Simulation summary

GaN (gallium nitride), defect pair of a substitutional F impurity at the N site and a substitutional Mn impurity at the Ga site, charge -1, spin 5/2, about C1 symmetry, nucleus: Ga with 3 N at 1.96 to 2.03 Å and 1 F at 2.13 Å, 3.17 Å from the atom with the most spin / HSE06 / nuclear quadrupole coupling constant (NQCC) of gallium-69: 23.8 MHz / quadrupolar asymmetry parameter ηQ: 0.47 / spin density integrated over the atom's Voronoi cell: 0.029 electrons / site-projected net spin of s character (PAW sphere): 0.007 electrons / p contribution to the site's PAW-sphere spin magnetisation: 0.008 electrons / d-orbital spin population in the atom's PAW sphere: 0.002 electrons